formula	system	theory	remark	result
interstitial O near the interface of HfO2/SiO2 on Si(001)	0.8 Å into the Si from interface 1, the upper (001) face of Si against SiO2, bonded to 2 Si at charge 0, bonded to 2 Si at charge -2	HSE	one site in one model; one charge is only metastable; the defect moves or rebonds away from this site; not converged with the cell's size; its depth differs with its charge; this method missed its lab check	ε(-1/-2) − E_VBM, Si -3.44 eV; trap depth below the Si conduction band, -1/-2 transition 4.57 eV; defect level (-1/-2) above EV of a-SiO₂ 0.43 eV; Ec − E(-1/-2), amorphous SiO₂ 7.04 eV; defect level (-1/-2) above EV of a-HfO₂ -0.25 eV; Ec − E(-1/-2), amorphous HfO₂ 5.80 eV
interstitial H near the Si₃N₄/Si(111) interface	0.6 Å inside a-Si₃N₄ from interface 1, coordinated by 1 N (q = +1) or 1 Si (q = -1)	HISS	one site in one model; the same calculation in HSE06 missed its lab check	ε(+1/-1) − E_VBM, Si 1.35 eV